Simulation summary

Zn solute at the Σ9(221)[11̄0] STGB in fcc Cu, Cu substitutional site, 0.5 Å off the boundary plane, 1 solute/0.77 nm² by DFT-r2SCAN (remark: this method missed its lab check) => solute segregation energy, referenced to a substitutional site in bulk Cu (negative values favour segregation) -0.04 eV